DFT results

When the recoil ejection of H from the surface of hydrogen-terminated silicon (110) surface (one H per topmost atom) after uptake of 4.8 HCl per square nanometer (kick along the outward normal to the H atom, which has 1 H-Si bond to the surface and lies 0.81 Å below the highest atom, 1.25 nm² cell at 0 K) is calculated with r²SCAN molecular dynamics (remark: not checked against measurements), the estimated outward kinetic energy Ek retained by the hydrogen atom after ejection by a recoil of 4.299 eV is 0.17 eV and the estimated outward kinetic energy Ek retained by the hydrogen atom after ejection by a recoil of 5.614 eV is 1.58 eV.